{"compound": "Si: silicon with 1 C and 2 Si added, in charge state +2, structure 3ec8ce", "method": "DFT (r2SCAN)", "energy from the start [eV]": -0.44}
{"compound": "HfO2: monoclinic HfO2 with 2 C and 1 N added, and 1 O removed, in charge state +1, structure a697f7", "method": "PBEsol", "energy from the start [eV]": -2.03}